DFT results

Within TASK on r2SCAN+rVV10 geometries, 2H-WSe2 (P63/mmc) with F on 1% of the Se sites (3.2×10²⁰ cm⁻³) (bulk layered crystal, periodic array of neutral dopants, at the undoped r2SCAN+rVV10 lattice, site symmetry m, no spin-orbit coupling) (remark: not checked against measurements; another form is close in energy, and other methods may prefer it) is found to have a magnetic moment per impurity atom of 1 μB, a F magnetic moment of 0.04 μB and a moment carried by the atoms neighbouring fluorine of 0.89 μB.

anatase TiO2 (I41/amd) containing 9.1×10²⁰ cm⁻³ substitutional H on O sites (1.56% site fraction) (periodic charge-neutral doping, pristine r2SCAN lattice constants, SOC not included) was studied in DFT (r2SCAN) (remark: not checked against measurements), where its band velocity at EF normalised to the undoped value after correction for band folding by the dopant array equals 0.93, its Bloch spectral weight of the unfolded band at the Fermi level EF equals 96 %, its H band character at EF equals 0.0 % and its projection of the pristine host band onto the atom the dopant replaces, at the Fermi surface equals 0.1 %.

Within r2SCAN with semicore states, a Ga atom (bonded to 5 O at 1.84 to 2.15 Å) in amorphous Ga2O3 (defect-free, quenched sample 6) (remark: such values missed their lab check; a learned potential made the glass) is found to have a ⁷¹Ga NMR quadrupolar coupling parameter C_Q of -22.8 MHz.

the first-order saddle point on the gas-phase protolysis pathway from WCl5I + HI to WCl4I2 + HCl (singlet pathway) was studied in ωB97X-D3(BJ), where its d(H–Cl) of the forming bond equals 1.74 Å and its forming-bond H-Cl Mayer BO equals 0.26.

An O atom (bonded to 4 Zn at 1.90 to 2.27 Å) in amorphous In-Ga-Zn-O (In:Ga:Zn = 1:1:4) (quenched structure 5, no defects) was studied in LAK on r2SCAN geometries (remark: such values missed their lab check; a learned potential made the glass), where its electric quadrupole coupling constant C_Q of the O-17 nucleus equals -1.95 MHz.

The etch step (*Ge)2(*GeF)GeF + NH3(g) → (*Ge)2(*GeF)Ge(NH2) + HF(g) (NH3 replacing F) on F/Ge(100)-(2×1) with F-Ge-Ge-F dimers (computational cell spanning 1.28 nm² in the surface plane) was studied in HSE06-D3(BJ)//r2SCAN+rVV10 (remark: r2SCAN+rVV10 missed its lab check on barriers; a lower path may exist), where its activation energy from the adsorbed state equals 0.41 eV, its transition-state energy relative to the separated reactants equals -0.39 eV, its ΔE‡_rev (from an intermediate) equals 0.21 eV and its ΔE_overall (maximum of later-state minus earlier-state energy, incl. desorption) equals 0.95 eV.

A surface Co atom (bonded to 9 Co, and to F of the adsorbate; level with the adsorbate-free surface's top heavy atom; one of 6 alike) beside reacted SF4 (split into F2S (on Co) and 2 × F (on Co)) on pristine Co(0001) (surface coverage 1.19 nm⁻²) was studied in r2SCAN ΔSCF on r2SCAN+rVV10 geometries (remark: its lab check passed, but had no case like this; its calibration, in a metal, may not carry over; other products may be lower; about the mean of a spin-split line), where its binding energy of the Co 2p3/2 photoemission line (zero at the Fermi level, calibrated using one measured line) equals 778.36 eV.

Within r2SCAN on HSE06 geometries, a vanadium-for-silicon substitution next to a sulfur-for-carbon substitution in 4H-silicon carbide (4H polytype, charge 0, spin 3/2, on the quasi-cubic site of C and the quasi-cubic site of Si, about Cs symmetry, nucleus: Si with 4 C at 1.83 to 1.93 Å, 2.68 Å from the atom with the most spin) is found to have a net unpaired spin inside the atomic Voronoi polyhedron of 0.035 electrons.

the transition state of the gas-phase protolysis SiH(N(CH3)2)3 + N2H4 → SiH(N(CH3)2)2(NHNH2) + HN(CH3)2 (singlet path) was studied in ωB97X-D3(BJ), where its d(H–N) of the forming bond equals 1.25 Å and its forming-bond H-N Mayer BO equals 0.50.

Within rev-vdW-DF2, hydrogen-assisted abstraction MoOF4* + H* → MoOF3* + HF* on Mo(110) precovered with 10.7 H per nm² (1.12 nm² of surface per periodic cell) (remark: this method missed its lab check on clean surfaces' barriers; the barrier may be too high, as the path starts above the reactants' lowest state; the barrier may be too low, as DFT didn't follow the whole path) is found to have an Ea relative to separately adsorbed reactants of 1.68 eV.

Within PBE0-D3(BJ)/SMD//B3LYP-D4, the cleavage of the Ge–Ge bond in the Ge cluster model GeH2(GeH3)-GeH3 by aqueous OH⁻ (direct mechanism with no adduct intermediate, 4 additional explicit waters, etchant concentration 1 mol/L) (remark: this method missed its lab check) is found to have a G_rel of the reactant complex (RC) at 25 °C, with the infinitely separated reactants set to zero of 27.8 kJ/mol, a free energy ΔG at 25 °C of the first activated complex, in which Ge-O forms as Ge-Ge breaks, taking the separated reactants as zero of 99.9 kJ/mol, a ΔG(separated reactants → intermediate) at 25 °C, with the bond cleaved and a new substituent on the central atom of 88.9 kJ/mol, a Gibbs energy ΔG of transition state 2 (transfer of hydrogen) relative to the infinitely separated reactants at 25 °C of 105.9 kJ/mol and a ΔG(separated reactants → product complex) at 25 °C of 44.2 kJ/mol.

Within HSE06 on r2SCAN geometries, an O atom (bonded to 3 Ga and 1 Zn; to 2 Ga and 1 Zn without the defect; 2.54 Å from the defect) at an O vacancy with one H 2.0 Å away (charge -1; as H on metal; the missing O was bonded to 3 Ga; the metals nearest to the vacant site are Ga at 1.2 Å, Ga at 1.5 Å, Ga at 2.9 Å, Ga at 3.3 Å and Ga at 3.5 Å) in amorphous Ga-Zn oxide (Ga:Zn = 5:1) (remark: such values missed their lab check; a learned potential made the glass; metals trap two of the electrons; includes a lasting rearrangement of the glass) is found to have an electric quadrupole coupling constant C_Q of the O-17 nucleus of 2.64 MHz.